{"formula": "polar orthorhombic ZrO₂ whose cation sites are 6.25% Al and 3.12% Ce, with 1.56% of the O sites vacant to compensate", "case": "stress-free, one quasi-random Zr29Al2CeO63 cell, uniform polarization reversal with oxygen crossing the cation planes, through Pbcm", "xc": "r2SCAN+rVV10", "remark": "this method missed its lab check; real films switch at far lower fields", "intrinsic coercive field from the maximum slope of the switching path, forward [MV/cm]": 13.8, "E_c,int from the path's maximum slope, backward direction [MV/cm]": 13.0}
{"formula": "the (114)[1-10] symmetric tilt grain boundary in β-Sn", "xc": "r²SCAN", "remark": "not checked against measurements; r2SCAN puts another bulk phase lower; a lower structure may exist; may depend on the cell's size", "separation energy per unit area with respect to the crystal's relaxed free surfaces [J m⁻²]": 0.67}
{"formula": "low-density amorphous InGaZnO₄ (4.75 g/cm³)", "case": "O atom (bonded to 1 In and 3 Zn; 3.38 Å from the defect) at interstitial H (charge +1; as a hydroxyl; nearest metals In at 2.6 Å, In at 2.7 Å, Zn at 3.0 Å, Zn at 3.6 Å and Zn at 3.8 Å)", "xc": "r²SCAN", "remark": "such values missed their lab check; a learned potential made the glass", "¹⁷O quadrupolar coupling constant C_Q [MHz]": -3.39, "asymmetry parameter η of the electric field gradient tensor": 0.86}
{"formula": "4H-SiC", "sg": "P63mc", "case": "vacancy of Si next to interstitial H, 4H polytype, charge -1, spin 1, on the hexagonal site of Si, about C3v symmetry", "xc": "PBEsol on HSE06 geometries", "remark": "such values missed their lab check; not corrected for spin contamination", "spin-spin dipolar zero-field splitting parameter D [MHz]": 1783, "magnitude of the spin-spin contribution to the fine-structure parameter E [MHz]": 0.00}
{"formula": "wurtzite-type CoO(0001) surface with a bridging OH coverage of 5.7 nm⁻² (model of the native oxide of Co)", "case": "reaction O-H* + HfCl4 → O-HfCl3* + HCl at a full inhibitor layer of aniline (bound by aniline + OH* → C6H6N* + H2O; 3.6 per nm²), 1.40 nm² cell, gas at 10 Pa", "xc": "transition-state theory on r2SCAN+rVV10", "remark": "not checked against measurements; a higher saddle may lie on the way; from a constrained structure, not a true saddle; the rate leaves out the wait in a deeper state, so may be far too fast; with estimated vibrations", "log10 of the net rate per site in s⁻¹ at 150 °C, ignoring competing reactions": 2.0, "log10 of the net rate per site in s⁻¹ at 250 °C, ignoring competing reactions": 3.8, "log10 of the net rate per site in s⁻¹ at 350 °C, ignoring competing reactions": 4.1}
{"formula": "amorphous HfO₂ with 6.7×10¹⁴ OH/cm²", "case": "HfI4 adsorbed on a full inhibitor layer of trimethoxy(propyl)silane (bound by Si(nPr)(OMe)3 + H* → SiC5H13O2* + CH4O; 2.5 per nm²), less one molecule per cell,, 1.19 nm² cell, gas at 10 Pa", "xc": "transition-state theory on HSE06-D3(BJ)//r2SCAN+rVV10", "remark": "not checked against measurements; one patch of a glass that a learned potential made; with estimated vibrations", "log10 of the fractional coverage of physisorbed or chemisorbed intact molecules in equilibrium with the gas at 250 °C, not counting reactions": 0.0}
{"formula": "adsorbate-free Mo(110)", "case": "surface Mo atom (bonded to H and 10 Mo, and to C and Mo of the adsorbate; 0.1 Å above the adsorbate-free surface's top heavy atom; one of 2 alike) beside reacted Mo(C6H6)2 (split into C12H11Mo (on Mo) and H (on Mo)), coverage 0.89 per nm²", "xc": "r2SCAN+rVV10", "remark": "other products may be lower", "bond distance R(Mo–H) [angstrom]": 1.89, "minimum bond distance r_min(Mo–Mo) [angstrom]": 2.63, "max. Mo-Mo bond distance [angstrom]": 3.36, "distance from surface Mo to the bonded C atom of the adsorbate [angstrom]": 2.63, "molybdenum–molybdenum bond length to the adsorbed species [angstrom]": 2.81}
{"formula": "Si-site Cl at the coincidence heterointerface of CoSi₂(111) (Si termination) with Ru(0001)", "case": "one solute atom per 0.86 nm², matched at 7:13 surface cells, rotated by 5.2°, Ru strained by 2% and 2%", "xc": "RPBE", "remark": "not checked against measurements; an idealized interface, with no sites tried inside the Ru", "E_seg at the most stable segregation site, relative to a substitutional site in bulk CoSi₂ (negative if bound) [eV]": -0.29}
{"formula": "Ge-O bond-breaking step in wet etching of GeO₂ (modeled by the Ge(OH)F₂-OGe(OH)₃ cluster) by liquid water", "case": "3 further explicit waters, in pure water, associative path", "xc": "ωB97M-V/SMD//B3LYP-D4", "remark": "this method missed its lab check; in ωB97M-V/SMD it lies below a neighboring minimum, so is no barrier from that side", "Gibbs energy ΔG of transition state 3 (hydrogen transfer step) with respect to infinitely separated reactants at 25 °C [kJ/mol]": 1.1, "Gibbs free energy change at 25 °C from the separated reactants to transition state 4 (H-transfer step) [kJ/mol]": 6.7}
{"formula": "diamond cubic Si", "sg": "Fd-3m", "case": "O on Si's site", "xc": "HSE06", "remark": "a less sure level", "(0/−) acceptor level above the valence band [eV]": 0.83, "(0/−) acceptor level below the conduction band [eV]": 0.31, "observed": "Si (Fd-3m): defect level above the valence band 0.41 eV (for O, acceptor, one of two levels), defect level below the conduction band 0.16 eV (for O, acceptor (-/0), off-centre substitutional site)"}
{"formula": "gaseous MeSH", "case": "name: methanethiol", "xc": "ωB97M-V without VV10//ωB97X-D3(BJ)", "permanent dipole moment [D]": 1.50}
{"formula": "alpha-quartz SiO₂", "case": "H–F defect pair (Hᵢ–Fᵢ), net spin 1 μB at charge -1 and 0 μB at charge -2", "xc": "DD-r2SCAN", "remark": "one charge is never the lowest (negative U); the pair isn't bound at some charges; such values missed their lab check", "classical (Franck-Condon) emission energy for radiative electron capture at charge -1 [eV]": 0.70, "Franck-Condon photoionization energy for electron release from charge -2 [eV]": 5.67, "vertical emission energy for radiative capture of a hole by the defect in charge state -2 [eV]": 4.91, "vertical absorption energy for exciting a valence band electron to the defect at charge -1 [eV]": 9.89}